DFT results

Formula, Case, Method, Remark, Smallest bond length r(P–N) at the defect centre [Å], net integrated spin magnetization [Bohr magnetons]
beta-Si₃N₄, "P(Si)–V(Si) complex, charge -3, Cs symmetry", r2SCAN, further local modes may be missing, 1.502, 0